Computed values

Si/C co-substituted zinc-blende Al0.67Sc0.33N with cation-site Si and anion-site C fractions of 4.17% and 4.17% respectively, zero stress, one Al30Sc16Si2C2N46 special quasirandom structure (SQS) | LDA (remark: not checked against measurements) | a: 4.495 Å
rock-salt MgO with 1 Ti for Mg and 1 Mg vacancy in 16 formula units, lowest arrangement found, stress-free, space group I4/mmm, pseudocubic axes a ≤ b ≤ c | LDA (remark: not checked against measurements) | lattice constant a: 4.159 Å | cell length b: 4.159 Å | cell parameter along the c axis: 4.179 Å | V/Z: 18.07 Å3
anatase-phase TiO2 in which sulfur replaces 1 of the oxygen atoms in 16 formula units, stress-free, space group P1, the ideal anatase cell's axes a ≤ b | r²SCAN+rVV10 (remark: not checked against measurements; functionals give different space groups) | lattice constant a: 3.776 Å | cell length b: 3.815 Å | cell parameter along the c axis: 9.593 Å | V/Z: 34.55 Å3 | maximum lattice angle deviation from 90°: 0.4 degrees
Ge-alloyed polar Pca2₁ Hf0.75Zr0.25O2 with Ge on 6.25% of cation sites, zero stress, one Hf23Zr7Ge2O64 special quasirandom structure (SQS) | HSE06 (remark: not checked against measurements) | a: 5.294 Å | b-axis length: 5.016 Å | unit-cell edge c: 5.054 Å
polar orthorhombic (Pca21) HfO2 with Y on 6.25% of the cation sites and Mo on 3.12% of the cation sites, stress-free, one quasi-random Hf29Y2MoO64 cell | LDA (remark: not checked against measurements) | a: 5.193 Å | b-axis length: 4.992 Å | unit-cell edge c: 5.012 Å
cubic zinc-blende AlN with 25% of the cations substituted by Be and 25% by Ge, zero stress, one Al24Be12Ge12N48 special quasirandom structure (SQS) | r²SCAN+rVV10 (remark: not checked against measurements) | a: 4.291 Å
rock salt Al0.75Sc0.25N with P on 2.08% of the anion sites, zero stress, one Al36Sc12PN47 special quasirandom structure (SQS) | LDA (remark: not checked against measurements) | a: 4.161 Å
Ba5Hf4O13 (Ruddlesden-Popper), I4/mmm space group, no applied stress, a ≤ b in the frame of the ideal RP cell | r²SCAN+rVV10 | lattice constant a: 4.163 Å | cell length b: 4.163 Å | cell parameter along the c axis: 38.391 Å | V/Z: 332.66 Å3
rutile cell of 16 TiO2 formula units in which 1 In and 1 Sb occupy Ti sites, lowest-energy config. found, stress = 0, SG P1, ideal rutile axes, a ≤ b | r²SCAN+rVV10 (remark: not checked against measurements; the rutile cell can't hold a distortion that may lower it) | lattice constant a: 4.611 Å | cell length b: 4.612 Å | cell parameter along the c axis: 2.985 Å | V/Z: 31.74 Å3
GaN, layered hexagonal, buckling suppressed by constraint, cation-site dopants Zn (8.33%) and Ti (8.33%), on a wurtzite-phase (0001) template at +2% epitaxial strain, single quasirandom Ga40Zn4Ti4N48 supercell | PBEsol (remark: not checked against measurements) | a: 3.263 Å | unit-cell edge c: 4.813 Å
AlN, layered hexagonal, buckling suppressed by constraint, cation-site dopants Sr (25%) and Ti (25%), zero stress, one Al24Sr12Ti12N48 special quasirandom structure (SQS) | r²SCAN+rVV10 (remark: not checked against measurements) | a: 3.568 Å | unit-cell edge c: 4.559 Å
Ca+Ge co-substituted rocksalt AlN (cation-site fractions: 16.7% Ca, 16.7% Ge), zero stress, one Al32Ca8Ge8N48 special quasirandom structure (SQS) | r²SCAN+rVV10 (remark: not checked against measurements) | a: 4.241 Å